Task: estimate the r2SCAN with spin–orbit coupling result for Co₂Ni₃Pd in No. 166.
Answer: μ_orb of Pd (spins ∥ c) 0.026 Bohr magnetons and orbital moment of Pd for a-axis magnetisation 0.023 Bohr magnetons